r2SCAN+rVV10 with independent particles and r2SCAN+rVV10's gap, where absorption reaches 1 per μm run on AsNaRb2 (P63/mmc) finished: absorption onset (α = 1 μm⁻¹) = 0.77 eV
r2SCAN+rVV10 run on β-O2Pt (Pnnm) finished: maximum zone-center phonon frequency without the nonanalytic correction = 721 cm^-1, ν (strongest Raman line) = 262 cm^-1, differential Raman cross-section per unit volume of the most intense peak above 50 cm⁻¹ = 10019.2 10⁻⁹ per cm and steradian, total Raman efficiency S_tot for shifts above 50 cm⁻¹ without LO lines = 15864.0 10⁻⁹ per cm and steradian, area fraction of the most intense Raman band among all bands above 50 cm⁻¹ (excluding longitudinal modes) = 63 %; vs expt.: O2Pt (α, P-3m1): highest zone-centre phonon = 560 cm⁻¹ (Eg, highest of Raman-active modes only, Raman scattering)
r²SCAN run on PbTaSbO6 (P312) finished: magnetic moment per atom = 0.00 μB/atom
r²SCAN run on Rb2S4Te (C2/m) finished: optical dielectric constant = 5.66
r²SCAN run on BeNiRuSi (F-43m) finished: D_calc = 7.66 g/cm³, crystal binding energy relative to isolated atoms = 5.41 eV atom⁻¹, electronic DOS g(EF) = 0.405 per eV per atom
r²SCAN run on C2TiW (R-3m) finished: magnetic moment per atom = 0.00 μB/atom
r2SCAN+D4 run on Br4SeW (I4) finished: mean atomic volume = 32.4 Å3/atom
HSE06 run on F3LiRa (P4/nmm) finished: mean atomic volume = 15.1 Å3/atom
r²SCAN run on Mg2SnP2 (P-3m1) finished: mean atomic volume = 21.9 Å3/atom
r²SCAN run on ZrOsP (P-62m) finished: formation energy per atom = -1.01 eV atom⁻¹
r²SCAN run on B2CrMo (I-4m2) finished: mean atomic volume = 9.4 Å3/atom
r²SCAN run on CoHf3In2Ti3 (P-62m) finished: magnetic moment per atom = 0.00 μB/atom